Computed values

Calculations on monoclinic Cu3Ga3Te4Se2 (space group C2) with r2SCAN+rVV10 with HSE06 band edges yield a p-type doping limit above the VBM of -0.30 eV and a depth of the n-type pinning level below EC of 0.67 eV.